DFT results

Within DFT (r2SCAN), a Zn atom (bonded to 4 O; 3.54 Å from the defect) at an O vacancy holding one H (charge +1; as H on metal; the missing O was bonded to 2 In, 1 Ga and 1 Zn; nearest metals Zn at 2.1 Å, Ga at 2.2 Å, In at 2.6 Å, In at 2.7 Å and Ga at 3.3 Å) in InGaZnO4 in a low-density amorphous state at 4.75 g/cm³ (remark: such values missed their lab check; a learned potential made the glass) is found to have a ⁶⁷Zn quadrupole coupling C_Q (eQV_zz/h) of 34.8 MHz and a quadrupolar asymmetry parameter η_Q of 0.11.
Within DFT (r2SCAN), a Zn atom (bonded to 4 O; 2.91 Å from the defect) at an O vacancy holding two H (charge +2; as one H on metal and a hydroxyl; the missing O was bonded to 2 In and 2 Zn; nearest metals Zn at 2.0 Å, In at 2.1 Å, In at 2.6 Å, Zn at 3.0 Å and Zn at 3.0 Å) in amorphous indium zinc oxide with an atomic In:Zn ratio of 1:2 (remark: such values missed their lab check; a learned potential made the glass) is found to have a ⁶⁷Zn quadrupole coupling C_Q (eQV_zz/h) of 25.9 MHz and a quadrupolar asymmetry parameter η_Q of 0.74.
Within DFT (r2SCAN), a Zn atom (bonded to 3 O and 1 H; to 4 O without the defect; 1.72 Å from the defect) at an O vacancy holding one H (charge +1; as H on metal; the missing O was bonded to 2 In and 2 Zn; nearest metals Zn at 1.8 Å, Zn at 1.9 Å, In at 2.2 Å, In at 2.6 Å and Ga at 3.4 Å) in amorphous 2:1:2 indium-gallium-zinc oxide (remark: such values missed their lab check; a learned potential made the glass) is found to have a ⁶⁷Zn quadrupole coupling C_Q (eQV_zz/h) of -21.8 MHz and a quadrupolar asymmetry parameter η_Q of 0.77.
A Zn atom (bonded to 4 O at 1.87 to 2.26 Å) in amorphous 1:2:1 indium-gallium-zinc oxide (defect-free, melt-quenched sample 4) was studied in r²SCAN with semicore states (remark: such values missed their lab check; a learned potential made the glass), where its ⁶⁷Zn quadrupole coupling C_Q (eQV_zz/h) equals 41.0 MHz.
A Zn atom (bonded to 5 O; 3.61 Å from the defect) at interstitial H (charge +1; as a hydroxyl; nearest metals Ga at 2.2 Å, Ga at 2.3 Å, Ga at 2.6 Å, Ga at 2.8 Å and Ga at 3.4 Å) in amorphous gallium zinc oxide with an atomic Ga:Zn ratio of 2:1 was studied in LAK on r²SCAN geometries (remark: such values missed their lab check; a learned potential made the glass), where its ⁶⁷Zn quadrupole coupling C_Q (eQV_zz/h) equals 24.4 MHz.
A Zn atom (bonded to 4 O; 3.16 Å from the defect) at an O vacancy (charge +2; the missing O was bonded to 1 In and 3 Zn; nearest metals Zn at 2.2 Å, In at 2.4 Å, Zn at 2.8 Å, Ga at 3.0 Å and Zn at 3.0 Å) in amorphous 1:3:6 indium-gallium-zinc oxide was studied in HSE06 on r²SCAN geometries (remark: such values missed their lab check; a learned potential made the glass), where its ⁶⁷Zn quadrupole coupling C_Q (eQV_zz/h) equals 24.8 MHz.
Within DFT (r2SCAN), a Zn atom (bonded to 4 O; 3.98 Å from the defect) at interstitial H (charge -1; as H on metal; nearest metals Zn at 1.7 Å, Zn at 1.8 Å, Zn at 2.5 Å, Zn at 2.6 Å and Zn at 3.0 Å) in amorphous indium zinc oxide with an atomic In:Zn ratio of 1:3 (remark: such values missed their lab check; a learned potential made the glass; usually not the lowest form at this charge; includes a lasting rearrangement of the glass) is found to have a ⁶⁷Zn quadrupole coupling C_Q (eQV_zz/h) of -25.8 MHz and a quadrupolar asymmetry parameter η_Q of 0.78.
Within HSE06 on r²SCAN geometries, a Zn atom (bonded to 5 O; 2.78 Å from the defect) at an O vacancy holding two H (charge +2; as one H on metal and a hydroxyl; the missing O was bonded to 4 In; nearest metals In at 2.0 Å, In at 2.3 Å, In at 2.4 Å, In at 2.7 Å and In at 3.6 Å) in amorphous 2:1:1 indium-gallium-zinc oxide (remark: such values missed their lab check; a learned potential made the glass) is found to have a ⁶⁷Zn quadrupole coupling C_Q (eQV_zz/h) of 14.0 MHz.
Within DFT (r2SCAN), a Zn atom (bonded to 4 O; 2.80 Å from the defect) at an O vacancy holding one H (charge +1; as H on metal; the missing O was bonded to 4 Zn; nearest metals Zn at 1.9 Å, Zn at 2.1 Å, Zn at 2.4 Å, Zn at 2.8 Å and Zn at 2.9 Å) in amorphous 1:1:4 indium-gallium-zinc oxide (remark: such values missed their lab check; a learned potential made the glass) is found to have a ⁶⁷Zn quadrupole coupling C_Q (eQV_zz/h) of 17.7 MHz and a quadrupolar asymmetry parameter η_Q of 0.47.
A Zn atom (bonded to 4 O; 3.21 Å from the defect) at an O vacancy holding one H (charge +1; as H on metal; the missing O was bonded to 2 In and 1 Ga; nearest metals Ga at 1.8 Å, In at 2.2 Å, In at 2.4 Å, Ga at 3.4 Å and Zn at 3.5 Å) in amorphous 3:1:2 indium-gallium-zinc oxide was studied in LAK on r²SCAN geometries (remark: such values missed their lab check; a learned potential made the glass), where its ⁶⁷Zn quadrupole coupling C_Q (eQV_zz/h) equals 23.8 MHz.
A Zn atom (bonded to 5 O; to 4 O without the defect; 2.97 Å from the defect) at interstitial H (charge -1; as a hydroxyl; nearest metals Ga at 2.4 Å, Zn at 2.7 Å, Ga at 2.8 Å, Zn at 2.8 Å and Zn at 3.0 Å) in amorphous 3:1:1 indium-gallium-zinc oxide was studied in LAK on r²SCAN geometries (remark: such values missed their lab check; a learned potential made the glass; it may ionize in a larger cell; metals trap two of the electrons, and in HSE06 such forms are almost never as stable as charge +1; includes a lasting rearrangement of the glass), where its ⁶⁷Zn quadrupole coupling C_Q (eQV_zz/h) equals 26.2 MHz.
Within DFT (r2SCAN), a Zn atom (bonded to 4 O; 2.42 Å from the defect) at interstitial H (charge +1; as a hydroxyl; nearest metals Zn at 2.3 Å, Zn at 2.4 Å, In at 2.7 Å, In at 2.8 Å and Ga at 2.9 Å) in amorphous In-Ga-Zn oxide (In:Ga:Zn = 4:2:3) (remark: such values missed their lab check; a learned potential made the glass; the structure isn't a minimum in HSE06; includes a lasting rearrangement of the glass) is found to have a ⁶⁷Zn quadrupole coupling C_Q (eQV_zz/h) of 12.9 MHz and a quadrupolar asymmetry parameter η_Q of 0.35.
Within LAK on r²SCAN geometries, a Zn atom (bonded to 4 O at 1.90 to 2.02 Å) in amorphous 2:1:3 indium-gallium-zinc oxide (defect-free, melt-quenched sample 2) (remark: such values missed their lab check; a learned potential made the glass) is found to have a ⁶⁷Zn quadrupole coupling C_Q (eQV_zz/h) of -22.3 MHz.
A Zn atom (neighbours O at 1.94, 1.94, 1.98 and 2.07 Å; nearest metal Ga at 2.97 Å; 2.38 Å from the defect) at interstitial H (charge +1; as a hydroxyl; nearest metals Zn at 2.4 Å, Zn at 2.5 Å, In at 2.6 Å, Zn at 2.7 Å and Zn at 3.0 Å) in amorphous 1:3:2 indium-gallium-zinc oxide was studied in DFT (r2SCAN) (remark: such values missed their lab check; a learned potential made the glass), where its ⁶⁷Zn quadrupole coupling C_Q (eQV_zz/h) equals -18.3 MHz and its quadrupolar asymmetry parameter η_Q equals 0.77.
Within HSE06 on r²SCAN geometries, a Zn atom (bonded to 5 O at 1.90 to 2.42 Å) in amorphous In-Ga-Zn oxide (In:Ga:Zn = 5:1:3) (defect-free, quenched sample 4) (remark: such values missed their lab check; a learned potential made the glass) is found to have a ⁶⁷Zn quadrupole coupling C_Q (eQV_zz/h) of -27.0 MHz.
A Zn atom (bonded to 4 O; 3.67 Å from the defect) at interstitial H (charge -1; as H on metal; nearest metals In at 1.8 Å, In at 2.1 Å, Ga at 3.3 Å, Zn at 3.4 Å and In at 3.6 Å) in amorphous 2:2:1 indium-gallium-zinc oxide was studied in LAK on r²SCAN geometries (remark: such values missed their lab check; a learned potential made the glass; usually not the lowest form at this charge), where its ⁶⁷Zn quadrupole coupling C_Q (eQV_zz/h) equals 25.6 MHz.